Ru(OH) adsorbed on Al/Ru-terminated RuAl(110)
functional: rev-vdW-DF2
shortest adsorbate-surface Ru-Ru bond length: 2.34 Å
nearest-neighbour Ru_ads–Al_surf distance: 2.62 Å
ruthenium–oxygen bond length in the adsorbate: 1.89 Å
oxygen–hydrogen bond length in the adsorbate: 0.97 Å

Ru(CO)5 adsorbed on Ru(0001) precovered with 7.5 NH per nm², 1.59 nm² cell
functional: rev-vdW-DF2
remark: a ligand is bound by another atom than usual; an adsorbed state may be short-lived; it may split as it lands; the layer has a lower arrangement that the search missed
shortest adsorbate-surface Ru-Ru bond length: 2.64 Å
nearest-neighbour C_ads–Ru_surf distance: 2.03 Å
ruthenium–oxygen bond length in the adsorbate: 2.30 Å
length of the longest C-O bond within the adsorbed species: 1.24 Å
length of the longest Ru-C bond within the adsorbed species: 1.99 Å